Calculated properties

When the reaction TiCp(NH)* → TiCpN* + H* on N/Ti-terminated TiN(100) is calculated with rev-vdW-DF2 (remark: this method puts whole depositions too far uphill), the ΔE_rxn (species adsorbed separately) is 1.05 eV.
When the fluorine-fluorine pair (F(O)–F(O)) in alpha-quartz SiO2 (#154) (charge -1, spin 1/2, about C1 symmetry, nucleus: O with 2 Si at 1.59 to 1.68 Å, 3.71 Å from the atom with the most spin) is calculated with r2SCAN on HSE06 geometries (remark: this charge is never the stable one; in a test radical the isotropic part was over 25% off the all-electron value), the isotropic part of the ¹⁷O hyperfine tensor is -53.5 MHz and the ¹⁷O anisotropic hfi parameter (A∥ − a)/2 is -8.58 MHz.
When the Cu–Ge pair (neutral atoms, isolated) (lowest electronic state found, spin-unrestricted) is calculated with scalar-relativistic ωB97M-V (remark: unlike r2SCAN's), the net unpaired electron count at an internuclear distance of 0.4 Å is 1.
We ran PBE0-D3(BJ)/SMD//B3LYP-D4 with 12 explicit outer waters on the aqueous equilibrium [Hf(H3SiO4)(OH)3(H2O)2] + H4SiO4 ⇌ [Hf(H3SiO4)2(OH)2(H2O)2] + H2O (ligand, in any protonation state: silicate) (remark: not checked against measurements, and ωB97M-V/SMD's mean absolute error on binding constants is 1.8 log units) and found that its decimal logarithm of the equilibrium constant K at 25 °C is 4.9.
When anatase TiO2 with 4 Zr for Ti in 8 formula units (one quasi-random cell, stress-free) is calculated with r2SCAN+rVV10 (remark: this method missed its lab check; these methods wrongly put other TiO2 phases below rutile), the ΔE vs. rutile is -11.4 meV per formula unit.
We ran hybrid DFT (HSE06) on polar orthorhombic (Pca21) ZrO2 with 12.5% Ce on the cation sites, the dopants clustered on neighbouring sites (stress-free, Zr28Ce4O64 cell, single domain, axis 1 the long one and 3 along the polarization as counted from fluorite) (remark: not checked against measurements) and found that its C11 is 319 GPa, its C22 is 396 GPa, its C33 is 393 GPa, its C23 is 136 GPa, its C13 is 102 GPa and its C12 is 129 GPa.
When GeCl(OH)2–OGeH3 in aqueous solution (before any attack on the bond shown by the dash) is calculated with B3LYP-D4/C-PCM, the distance between the central Ge and the leaving O is 1.748 Å.
When initially bare Rh(100), after adsorbing 3.5 O per nm² (1.15 nm² cell) is calculated with r2SCAN+rVV10 (remark: its electronic state is in doubt), the mean Bader charge of added O bonded to 4 Rh is -0.86 e and the mean O-Rh bond length for added O bonded to 4 Rh is 2.124 Å.
We ran DFT (r2SCAN) on a chromium interstitial (Cr(i)) in o-HfO2 (#29) (remark: a lower state may be missing) and found that its m_loc(Cr), q = +5, PAW-sphere projection is 1.02 μ_B, its m_loc(Cr), q = +4, PAW-sphere projection is 1.77 μ_B, its m_loc(Cr), q = +3, PAW-sphere projection is 2.48 μ_B, its m_loc(Cr), q = +2, PAW-sphere projection is 1.71 μ_B and its m_loc(Cr), q = +1, PAW-sphere projection is 0.92 μ_B.
When the reaction Al* + 3 HCl(g) + CO(g) → Al vacancy holding 3 H + AlCl3(CO)(g) at a top Al atom (originally bonded to 3 O) on bare alpha-Al2O3(0001) (1.37 nm² cell) is calculated with HSE06-D3(BJ)//r2SCAN+rVV10 (remark: not checked against measurements), the ΔE_overall per atom removed is -1.79 eV.
We ran r2SCAN+rVV10 on the reaction [C3H7O]* + Ru(EtCp)2 → EtCp* + [C3H7O]Ru(EtCp) (Ru(EtCp)2 = bis(ethylcyclopentadienyl)ruthenium) at a full inhibitor layer of isopropanol (bound by iPrOH → C3H7O* + ½ H2; 3.8 per nm²) on bare Ru(0001) surface (1.57 nm² cell) (remark: not checked against measurements; the separated products may be too high) and found that its reaction energy from the separated reactants to the separated products is 1.88 eV.
When the reaction SiBrCl3* → SiBrCl2* + Cl* on Si-terminated C54-TiSi2(111) is calculated with r2SCAN+rVV10//rev-vdW-DF2 (remark: the same calculation in rev-vdW-DF2 missed its lab check), the forward activation barrier from the adsorbed reactant is 0.70 eV and the transition-state energy relative to the gas-phase reactant is 0.28 eV.